compound & functional & remark & result \\
\hline
a-Ta-Bi-Zn-Ti-O (cation ratio Ta:Bi:Zn:Ti = 58:25:9:8) & r2SCAN+rVV10 & a learned potential made the glass & ρ 7.585 g/cc; Young's modulus E 69.2 GPa; mean cationic coordination number ⟨CN⟩ 5.49; average bond length d$_{avg}$ 2.049 Å; energy of formation from the elements -2.63 eV per atom \\
amorphous Zr50Ti33W17 oxide & r2SCAN+rVV10 & a learned potential made the glass & ρ 5.339 g/cc; Young's modulus E 109 GPa; mean cationic coordination number ⟨CN⟩ 6.05; average bond length d$_{avg}$ 2.030 Å; energy of formation from the elements -3.23 eV per atom \\
cobalt-aluminum-silicon-boron metallic glass (60 at.% Co, 19 at.% Al, 7 at.% Si and 14 at.% B) & r²SCAN & a learned potential made the glass & ρ 6.853 g/cc; mean number of nearest neighbours 12.1; average bond length d$_{avg}$ 2.463 Å; energy of formation from the elements -0.127 eV per atom \\
amorphous W53Zr30B10N7 & r²SCAN & a learned potential made the glass & ρ 12.73 g/cc; mean number of nearest neighbours 11.8; average bond length d$_{avg}$ 2.875 Å; energy of formation from the elements -0.00500 eV per atom \\
a-(Ta$_{0.77}$Nb$_{0.23}$)$_{2}$O$_{5}$ & r2SCAN+rVV10 & a learned potential made the glass & ρ 6.678 g/cc; Young's modulus E 93.7 GPa; mean cationic coordination number ⟨CN⟩ 5.61; average bond length d$_{avg}$ 1.956 Å; energy of formation from the elements -2.99 eV per atom \\
a-Si$_{28.5}$Al$_{6.7}$B$_{1.8}$O$_{49.8}$N$_{13.2}$ & r2SCAN+rVV10 & a learned potential made the glass & ρ 2.502 g/cc; Young's modulus E 99.5 GPa; mean cationic coordination number ⟨CN⟩ 3.94; average bond length d$_{avg}$ 1.669 Å; energy of formation from the elements -2.49 eV per atom \\
a-Al-Mg-Si-Y-O (cation ratio Al:Mg:Si:Y = 40.5:30:21.5:8) & a learned potential & - & ρ 2.996 g/cc; atomic number density 81.09 atoms/nm³; mean cationic coordination number 4.557 \\
amorphous gallium-germanium-tellurium-sulfur (10 at.% Ga, 18 at.% Ge, 57 at.% Te and 15 at.% S) & r2SCAN+rVV10 & a learned potential made the glass & ρ 4.988 g/cc; Young's modulus E 22.5 GPa; mean number of nearest neighbours 2.66; average bond length d$_{avg}$ 2.578 Å; energy of formation from the elements -0.107 eV per atom \\